Simulation summary

crystal; case; method; remark; result
aqueous Si-N scission with the HF/H₃O⁺ pair as the etchant (Si(OH)₃-N(CH₃)₂ cluster for SiCN); 3 further explicit waters, etchant at 1 mol/L, its parts already together, associative path; LC-ωPBE-D3(BJ)/SMD//B3LYP-D4; "this method missed its lab check; ωB97M-V's Si-N barriers are far below those from measured etch rates"; "Δ‡G at 25 °C (greatest increase from the reactants or any preceding local minimum) 40.7 kJ mol⁻¹; log₁₀(k_TST/s⁻¹) per bond (25 °C, [preassociated etchant] = 1 M) 5.7"
aqueous Si(OH)₃-OSiF₃ + HF₂⁻ reaction (Si–O cleavage, SiO₂ cluster model); 3 further explicit waters, etchant at 1 mol/L, associative path; LC-ωPBE-D3(BJ)/SMD//B3LYP-D4; this method missed its lab check; "Δ‡G at 25 °C (greatest increase from the reactants or any preceding local minimum) 37.0 kJ mol⁻¹; log10 of the reaction rate per bond in 1/s from the Eyring equation at 25 °C with 1 M etchant 6.3"
aqueous-phase scission of the silicon–oxygen bond in SiF₃-OSi(OH)₂F (a molecular model for SiO₂) by HF; 3 further explicit waters, etchant at 1 mol/L, associative path; ωB97M-V/SMD//B3LYP-D4; this method missed its lab check; "Δ‡G at 25 °C (greatest increase from the reactants or any preceding local minimum) 21.4 kJ mol⁻¹; log10 of the reaction rate per bond in 1/s from the Eyring equation at 25 °C with 1 M etchant 9.0; log10 k_Eyring (second order, per bond, k in L mol⁻¹ s⁻¹, dilute limit, 25 °C) 9.0"
hydrolytic Si–O bond scission by water alone in aqueous Si(OH)₃-OSn(OH)₃ (a molecular model of tin silicate); 3 further explicit waters, in pure water, an alternative to the lowest path found, associative path; PBE0-D3(BJ)/SMD//B3LYP-D4; "this method missed its lab check; the metal has fewer neighbors than in many solids, so may react far more easily than its film; the metal may hold too few waters; forms with a further bridge, which can be much lower, were left out"; Δ‡G at 25 °C (greatest increase from the reactants or any preceding local minimum) 66.6 kJ mol⁻¹
the aqueous cleavage of the Si-N bond of Si(NH2)3-NHSi(CH3)3 (a cluster model of SiCN) by HF with H3O⁺; 3 further explicit waters, etchant at 1 mol/L, its parts already together, associative path; ωB97M-V/SMD//B3LYP-D4; "this method missed its lab check; probably overstates the barrier, as another protonated group would leave first; ωB97M-V's Si-N barriers are far below those from measured etch rates"; "Δ‡G at 25 °C (greatest increase from the reactants or any preceding local minimum) 50.9 kJ mol⁻¹; log₁₀(k_TST/s⁻¹) per bond (25 °C, [preassociated etchant] = 1 M) 3.9"
aqueous Si(OSiH₃)₂(OH)-OH + HF₂⁻ reaction (Si–O cleavage, SiO₂ cluster model); 3 further explicit waters, etchant at 1 mol/L, associative path; ωB97M-V/C-PCM//B3LYP-D4; this method missed its lab check; "Δ‡G at 25 °C (greatest increase from the reactants or any preceding local minimum) 52.9 kJ mol⁻¹; log10 of the reaction rate per bond in 1/s from the Eyring equation at 25 °C with 1 M etchant 3.5"
wet-etch step in which aqueous F⁻ breaks the Ge-Si bond of the SiGe cluster model Ge(SiH₃)₂(OH)-SiH₃; 3 further explicit waters, etchant at 1 mol/L, an alternative to the lowest path found, direct path with no adduct; PBE0-D3(BJ)/SMD//B3LYP-D4; "this method missed its lab check; rough, as a constrained structure stands in for a saddle; ωB97M-V's barriers for Ge and SiGe are far above those from measured etch rates"; Δ‡G at 25 °C (greatest increase from the reactants or any preceding local minimum) 150.2 kJ mol⁻¹
the aqueous cleavage of the Si-N bond of Si(CH3)3-NHSiH3 (a cluster model of SiCN) by acid hydrolysis with H3O⁺; 3 further explicit waters, etchant at 1 mol/L, an alternative to the lowest path found, direct path with no adduct; ωB97M-V/C-PCM//B3LYP-D4; "this method missed its lab check; ωB97M-V's Si-N barriers are far below those from measured etch rates"; Δ‡G at 25 °C (greatest increase from the reactants or any preceding local minimum) 37.6 kJ mol⁻¹
wet chemical oxidation of the Ga-P bond in GaP (cluster model Ga(OH)₂(H₂O)-PH₂) by aqueous Br₂; 3 further explicit waters, etchant at 1 mol/L, multistep oxidation; PBE0-D3(BJ)/SMD//B3LYP-D4; "this method missed its lab check; rough, as its top isn't a saddle; the metal has fewer neighbors than in many solids, so may react far more easily than its film; the metal may hold too few waters; ωB97M-V's barriers on metals are below measured ones"; "Δ‡G at 25 °C (greatest increase from the reactants or any preceding local minimum) 12.3 kJ mol⁻¹; log10 of the reaction rate per bond in 1/s from the Eyring equation at 25 °C with 1 M etchant 10.6"
Si nitride Si-N bond cleavage by OH⁻ (Si(OH)₃-NH₂ cluster, aqueous phase); 3 further explicit waters, etchant at 1 mol/L, associative path; r²SCAN-D4/SMD//B3LYP-D4; "this method missed its lab check; ωB97M-V's Si-N barriers are far below those from measured etch rates"; "Δ‡G at 25 °C (greatest increase from the reactants or any preceding local minimum) 50.9 kJ mol⁻¹; log10 of the reaction rate per bond in 1/s from the Eyring equation at 25 °C with 1 M etchant 3.9"
attack of F⁻ in water that cleaves the Si–N bond at the Si(NH₂)-NH corner of a Si₄(NH)₆ cage (a model of silicon nitride with the other corners H-capped); 3 further explicit waters, etchant at 1 mol/L, associative path; ωB97M-V/SMD//B3LYP-D4; "this method missed its lab check; ωB97M-V's Si-N barriers are far below those from measured etch rates"; "Δ‡G at 25 °C (greatest increase from the reactants or any preceding local minimum) 55.4 kJ mol⁻¹; log10 of the reaction rate per bond in 1/s from the Eyring equation at 25 °C with 1 M etchant 3.1; log10 k_Eyring (second order, per bond, k in L mol⁻¹ s⁻¹, dilute limit, 25 °C) 3.1"
Zn-O cleavage step in wet etching of In, Ga, Zn or Sn oxide (e.g. IGZO or ITO) with aqueous HCl (cluster model Zn(OH)(H₂O)₂-OIn(OH)₂(H₂O)); 3 further explicit waters, etchant at 1 mol/L, its parts already together, a path on which the metal first binds the new group; ωB97M-V/SMD//B3LYP-D4; "this method missed its lab check; the metal has fewer neighbors than in many solids, so may react far more easily than its film; the metal may hold too few waters; ωB97M-V's barriers on metals are below measured ones; forms with a further bridge, which can be much lower, were left out"; "Δ‡G at 25 °C (greatest increase from the reactants or any preceding local minimum) 27.8 kJ mol⁻¹; log₁₀(k_TST/s⁻¹) per bond (25 °C, [preassociated etchant] = 1 M) 7.9"
aqueous-phase Si–C scission by OH⁻ in the Si(OH)₃-CH₂SiH₃ cluster model of SiC or SiCO; 3 further explicit waters, etchant at 1 mol/L, associative path; DLPNO-CCSD(T)/CBS//B3LYP-D4 plus ωB97M-V/SMD solvation; this method missed its lab check; "Δ‡G at 25 °C (greatest increase from the reactants or any preceding local minimum) 97.1 kJ mol⁻¹; log10 of the reaction rate per bond in 1/s from the Eyring equation at 25 °C with 1 M etchant -4.2"
water-induced Ge–H bond rupture in Ge(GeH₃)₂(SiH₃)–H, a cluster model for SiGe, in aqueous solution; 3 further explicit waters, in pure water, direct path with no adduct; r²SCAN-D4/SMD//B3LYP-D4; "this method missed its lab check; ωB97M-V's barriers for Ge and SiGe are far above those from measured etch rates"; "Δ‡G at 25 °C (greatest increase from the reactants or any preceding local minimum) 176.1 kJ mol⁻¹; log10 of the reaction rate per bond in 1/s from the Eyring equation for pure water at 25 °C -18.1"
aqueous-phase Si–C scission by HF₂⁻ in the Si(OH)₃-C(SiH₃)₃ cluster model of SiC or SiCO; 3 further explicit waters, etchant at 1 mol/L, an alternative to the lowest path found, associative path; ωB97M-V/SMD//B3LYP-D4; this method missed its lab check; Δ‡G at 25 °C (greatest increase from the reactants or any preceding local minimum) 84.3 kJ mol⁻¹
aqueous cleavage of the Si-Cl bond of Si(OSiH3)(OH)2-Cl (a cluster model of SiO2 with leftover Cl) by water (helped by HF); 3 further explicit waters, etchant at 1 mol/L, an alternative to the lowest path found, direct path with no adduct; ωB97M-V/SMD//B3LYP-D4; this method missed its lab check; Δ‡G at 25 °C (greatest increase from the reactants or any preceding local minimum) 50.0 kJ mol⁻¹
the aqueous cleavage of the Si-O bond of SiF3-OGe(OH)3 (a cluster model of SiGe's oxide) by water (helped by H3PO4); 3 further explicit waters, etchant at 1 mol/L, associative path; ωB97M-V/C-PCM//B3LYP-D4; this method missed its lab check; "Δ‡G at 25 °C (greatest increase from the reactants or any preceding local minimum) 49.6 kJ mol⁻¹; log10 of the reaction rate per bond in 1/s from the Eyring equation at 25 °C with 1 M etchant 4.1"
aqueous cleavage of the Si-O bond of SiF3-OSO2OH (a cluster model of SiO2 in sulfuric acid) by HF2⁻; 3 further explicit waters, etchant at 1 mol/L, associative path; PBE0-D3(BJ)/SMD//B3LYP-D4; this method missed its lab check; "Δ‡G at 25 °C (greatest increase from the reactants or any preceding local minimum) 23.0 kJ mol⁻¹; log10 of the reaction rate per bond in 1/s from the Eyring equation at 25 °C with 1 M etchant 8.8"
Ga–O bond-breaking reaction in the etching of Ga₂O₃ by aqueous HF₂⁻ with NH₄⁺, modeled by the Ga(OH)₂(H₂O)-OGa(OH)₂(H₂O) cluster; 3 further explicit waters, etchant at 1 mol/L, its parts already together, a path on which the metal first binds the new group; PBE0-D3(BJ)/SMD//B3LYP-D4; "this method missed its lab check; the metal has fewer neighbors than in many solids, so may react far more easily than its film; the metal may hold too few waters; ωB97M-V's barriers on metals are below measured ones; forms with a further bridge, which can be much lower, were left out"; "Δ‡G at 25 °C (greatest increase from the reactants or any preceding local minimum) 30.8 kJ mol⁻¹; log₁₀(k_TST/s⁻¹) per bond (25 °C, [preassociated etchant] = 1 M) 7.4"
aqueous cleavage of the Si-N bond of Si(OSi(OH)3)(OH)2-NHSiH3 (a cluster model of nitride with silica on it) by water; 3 further explicit waters, in pure water, an alternative to the lowest path found, associative path; PBE0-D3(BJ)/SMD//B3LYP-D4; "this method missed its lab check; ωB97M-V's Si-N barriers are far below those from measured etch rates"; Δ‡G at 25 °C (greatest increase from the reactants or any preceding local minimum) 81.7 kJ mol⁻¹
Si nitride Si-N bond cleavage by H₃PO₄ + H₃O⁺ (Si(OH)₃-NH₂ cluster, water as solvent); 3 further explicit waters, etchant at 1 mol/L, its parts already together, associative path; LC-ωPBE-D3(BJ)/SMD//B3LYP-D4; "this method missed its lab check; ωB97M-V's Si-N barriers are far below those from measured etch rates"; "Δ‡G at 25 °C (greatest increase from the reactants or any preceding local minimum) 28.7 kJ mol⁻¹; log₁₀(k_TST/s⁻¹) per bond (25 °C, [preassociated etchant] = 1 M) 7.8"
HF-assisted hydrolysis of the Si–Si bond in the silicon cluster model Si(SiH₃)₂(OH)-SiH₃ in aqueous solution; 3 further explicit waters, etchant at 1 mol/L, associative path; LC-ωPBE-D3(BJ)/SMD//B3LYP-D4; this method missed its lab check; "Δ‡G at 25 °C (greatest increase from the reactants or any preceding local minimum) 140.8 kJ mol⁻¹; log10 of the reaction rate per bond in 1/s from the Eyring equation at 25 °C with 1 M etchant -11.9"
aqueous-phase scission of the silicon–germanium bond in Si(SiH₃)₂(OH)-GeH₃ (a molecular model for SiGe) by HF; 3 further explicit waters, etchant at 1 mol/L, associative path; r²SCAN-D4/SMD//B3LYP-D4; "this method missed its lab check; ωB97M-V's barriers for Ge and SiGe are far above those from measured etch rates"; "Δ‡G at 25 °C (greatest increase from the reactants or any preceding local minimum) 74.2 kJ mol⁻¹; log10 of the reaction rate per bond in 1/s from the Eyring equation at 25 °C with 1 M etchant -0.2"
oxidation of the Si–H bond in the silicon cluster model Si(SiH₃)₂(OH)–H by peracetic acid in water; 3 further explicit waters, etchant at 1 mol/L, multistep oxidation; PBE0-D3(BJ)/SMD//B3LYP-D4; this method missed its lab check; "Δ‡G at 25 °C (greatest increase from the reactants or any preceding local minimum) 82.3 kJ mol⁻¹; log10 of the reaction rate per bond in 1/s from the Eyring equation at 25 °C with 1 M etchant -1.6"
the aqueous oxidation of the Si-Si bond of Si(SiH3)2(OH)-SiH3 (a cluster model of silicon) by H2O2; 2 further explicit waters, etchant at 1 mol/L, an alternative to the lowest path found, one-step oxidation; LC-ωPBE-D3(BJ)/SMD//B3LYP-D4; this method missed its lab check; Δ‡G at 25 °C (greatest increase from the reactants or any preceding local minimum) 129.6 kJ mol⁻¹
aqueous oxidation of the Si-C bond of Si(OH)3-CH2SiH3 (a cluster model of SiC or SiCO) by H2O2; 3 further explicit waters, etchant at 1 mol/L, multistep oxidation; r²SCAN-D4/SMD//B3LYP-D4; this method missed its lab check; "Δ‡G at 25 °C (greatest increase from the reactants or any preceding local minimum) 115.0 kJ mol⁻¹; log10 of the reaction rate per bond in 1/s from the Eyring equation at 25 °C with 1 M etchant -7.4"
the aqueous cleavage of the Si-O bond of SiF3-OSi(OSiH3)3 (a cluster model of SiO2) by HF2⁻; 3 further explicit waters, etchant at 1 mol/L, an alternative to the lowest path found, associative path; PBE0-D3(BJ)/SMD//B3LYP-D4; "this method missed its lab check; rough, as a constrained structure stands in for a saddle"; Δ‡G at 25 °C (greatest increase from the reactants or any preceding local minimum) 42.7 kJ mol⁻¹
the aqueous cleavage of the Si-N bond of Si(OH)3-NHSiH3 (a cluster model of silicon nitride) by HF2⁻; 3 further explicit waters, etchant at 1 mol/L, associative path; ωB97M-V/C-PCM//B3LYP-D4; "this method missed its lab check; ωB97M-V's Si-N barriers are far below those from measured etch rates"; "Δ‡G at 25 °C (greatest increase from the reactants or any preceding local minimum) 62.3 kJ mol⁻¹; log10 of the reaction rate per bond in 1/s from the Eyring equation at 25 °C with 1 M etchant 1.9"
aqueous-phase B–F bond cleavage in [B(OH)F₂-F]⁻ by H2O with assistance from HF; 3 further explicit waters, etchant at 1 mol/L, dissociative path; DLPNO-CCSD(T)/CBS//B3LYP-D4 plus ωB97M-V/SMD solvation; "this method missed its lab check; rough, as its top isn't a saddle"; "Δ‡G at 25 °C (greatest increase from the reactants or any preceding local minimum) 86.3 kJ mol⁻¹; log10 of the reaction rate per bond in 1/s from the Eyring equation at 25 °C with 1 M etchant -2.3"
wet-etch reaction in which aqueous F⁻ breaks the Si-Si bond of silicon modeled as a Si(OH)₂F-SiH₃ cluster; 3 further explicit waters, etchant at 1 mol/L, an alternative to the lowest path found, associative path; ωB97M-V/C-PCM//B3LYP-D4; this method missed its lab check; Δ‡G at 25 °C (greatest increase from the reactants or any preceding local minimum) 46.6 kJ mol⁻¹
aqueous oxidation of the Si-Si bond of Si(AsH2)(SiH3)(OH)-SiH3 (a cluster model of silicon with arsenic) by H2O2; 3 further explicit waters, etchant at 1 mol/L, multistep oxidation; r²SCAN-D4/SMD//B3LYP-D4; this method missed its lab check; "Δ‡G at 25 °C (greatest increase from the reactants or any preceding local minimum) 65.2 kJ mol⁻¹; log10 of the reaction rate per bond in 1/s from the Eyring equation at 25 °C with 1 M etchant 1.4"
the aqueous cleavage of the Si-N bond of Si(NH2)2(OH)-NH2 (a cluster model of silicon nitride) by F⁻; 3 further explicit waters, etchant at 1 mol/L, associative path; LC-ωPBE-D3(BJ)/SMD//B3LYP-D4; "this method missed its lab check; ωB97M-V's Si-N barriers are far below those from measured etch rates"; "Δ‡G at 25 °C (greatest increase from the reactants or any preceding local minimum) 65.0 kJ mol⁻¹; log10 of the reaction rate per bond in 1/s from the Eyring equation at 25 °C with 1 M etchant 1.4"